DFT results

## beta-Al2TiO5 [Cmcm], Sn on Ti's site
the study of a defect (r2SCAN, against HSE06's band edges, with one trapped carrier's self-interaction removed) results
defect's formation energy in mid-gap, under the growth that favours it: 0.68 eV
defect's formation energy in mid-gap on its cheapest site, under the growth that favours it: 0.68 eV

## scheelite-type MoBaO4, Br interstitial
the study of a defect (r2SCAN, against HSE06's band edges, with one trapped carrier's self-interaction removed) results
defect's formation energy in mid-gap, under the growth that favours it: 3.36 eV
interstitial's formation energy in mid-gap, from its element: 2.28 eV